First-principles data

formula & space group & system & theory & remark & result \\
\hline
HfZrO4 & Pc & Ti on Hf's site, polar orthorhombic phase, Hf and Zr in alternate (001) planes, charge +1, spin 1/2, about C1 symmetry, nucleus: Ti with 7 O at 1.89 to 2.30 Å, part of the defect, 2.14 Å from the atom with the most spin & PBEsol on HSE06 geometries & not checked against measurements; a lower, rearranged state exists & C$_Q$(⁴⁷Ti) 32.5 MHz \\
rutile TiO$_2$ & P4$_2$/mnm & substitutional magnesium on the titanium site (MgTi), charge -1, spin 1/2, about Cs symmetry, nucleus: Ti with 6 O at 1.84 to 2.08 Å, 2.08 Å from the atom with the most spin & r2SCAN on HSE06 geometries & this charge is never the stable one & C$_Q$(⁴⁷Ti) -20.2 MHz; integrated spin magnetization in the atom's Voronoi volume -0.021 electrons \\
bixbyite In$_2$O$_3$ & - & native oxygen interstitial adjacent to substitutional titanium on the indium site (O$_\text{i}$–Ti$_\text{In}$), charge 0, spin 1/2, on the In site with 6 O at a mean 2.19 Å, about C1 symmetry, nucleus: Ti with 7 O at 1.85 to 2.23 Å, part of the defect, 1.85 Å from the atom with the most spin & PBEsol on HSE06 geometries & not checked against measurements; this charge is never the stable one & C$_Q$(⁴⁷Ti) -38.4 MHz \\
baddeleyite-type HfO$_2$ & - & hydrogen interstitial adjacent to substitutional titanium on the hafnium site (H$_\text{i}$–Ti$_\text{Hf}$), charge 0, spin 1/2, about C1 symmetry, nucleus: Ti with 7 O at 2.08 to 2.20 Å and 1 H at 2.20 Å, part of the defect and with the most spin & HSE06 & not checked against measurements & C$_Q$(⁴⁷Ti) 52.2 MHz; EFG asymmetry (V$_{xx}$ − V$_{yy}$)/V$_{zz}$ 0.23 \\
tetragonal SrTiO$_3$ & I4/mcm & titanium–oxygen divacancy (VTi–VO), charge -1, spin 1/2, on the O site with 4 Sr and 2 Ti at a mean 2.49 Å, about C1 symmetry, nucleus: Ti with 6 O at 1.85 to 2.08 Å, 3.94 Å from the atom with the most spin & r2SCAN on HSE06 geometries & this charge is never the stable one; some of the distortion may be the host's own & C$_Q$(⁴⁷Ti) 7.01 MHz; integrated spin magnetization in the atom's Voronoi volume -0.005 electrons \\
monoclinic ZrO$_2$ & - & substitutional titanium on the zirconium site (TiZr), charge +1, spin 1/2, about C1 symmetry, nucleus: Ti with 7 O at 1.86 to 2.29 Å, part of the defect, 2.07 Å from the atom with the most spin & DD-PBE0 on HSE06 geometries & not checked against measurements; a lower, rearranged state exists & C$_Q$(⁴⁷Ti) 16.0 MHz \\
beta-Si$_3$N$_4$ & - & titanium interstitial (Ti$_\text{i}$), charge +2, spin 1, about S6 symmetry, nucleus: Ti with 6 N at 2.39 Å, part of the defect and with the most spin & PBEsol on HSE06 geometries & not checked against measurements & C$_Q$(⁴⁷Ti) 49.9 MHz \\